| compound | space group | case | functional | remark | result |
|---|---|---|---|---|---|
| galena (PbS) | Fm-3m | Re replacing Pb, 1 in 16 | r²SCAN | doubtful | total spin magnetic moment of the cell 4.936 μ_B |
| Mg2PN3 | Cmc21 | In substituting for Mg, 1 in 16 | r²SCAN | - | total spin magnetic moment of the cell 1 μ_B; maximum spin magnetic moment on a single atom 0.169 μ_B |
| ordered ZnS0.75Se0.25 | Pmc2_1 | B replacing Zn (site 2 of 4), 1 in 16 | GGA-PBEsol | doubtful: the moment doesn't fit the electron count, so bands are partly filled on this k-mesh | total spin magnetic moment of the cell 0.630 μ_B; maximum spin magnetic moment on a single atom 0.098 μ_B |
| delafossite CuAlO2 | R-3m | Pd substituting for Cu, 1 in 16 | r2SCAN+rVV10 | - | total spin magnetic moment of the cell 1 μ_B; maximum spin magnetic moment on a single atom 0.327 μ_B |
| ordered In0.75Al0.25N | Pm | neutral In vacancy defect (site 6 of 6), 32-atom cell | LDA | - | total spin magnetic moment of the cell 3 μ_B; maximum spin magnetic moment on a single atom 0.756 μ_B |
| GaAl3P2As2 | Cmm2 | neutral P vacancy defect, 32-atom cell | r²SCAN | - | total spin magnetic moment of the cell 0.999 μ_B; maximum spin magnetic moment on a single atom 0.170 μ_B |
| Cs4RhO4 | C2/m | P replacing O, 1 in 16 | r²SCAN | - | total spin magnetic moment of the cell 9 μ_B; maximum spin magnetic moment on a single atom 1.464 μ_B |
| alpha-quartz GeO2 | P3_121 | Cd replacing Ge, 11.1% Cd | GGA-PBEsol | - | total spin magnetic moment of the cell 2 μ_B; maximum spin magnetic moment on a single atom 0.462 μ_B |